DFT results

Calculations on Co20Al3B6 (Fm-3m, no. 225) (at 300 K) with r2SCAN yield a 50% quantile of the κL-weighted phonon frequency distribution for a 100 nm grain size of 96 cm⁻¹ and a 90% quantile of the κL-weighted phonon frequency distribution for a 100 nm grain size of 195 cm⁻¹.